Calculations on the gas-phase protolysis Ti(N(CH3)2)2Cl2 + N2H4 → Ti(N(CH3)2)(NH2NH)Cl2 + HN(CH3)2 with ωB97X-D3(BJ) yield a length of the newly formed Ti–N bond in the first product of 1.86 angstrom, a Mayer bond order (MBO) of the newly formed Ti–N bond in the first product of 1.38, a Hirshfeld charge of Ti in the first product of 0.41 e, a new H–N bond length in the second product of 1.01 angstrom and a Mayer bond order of the new H-N bond in the second product of 0.98.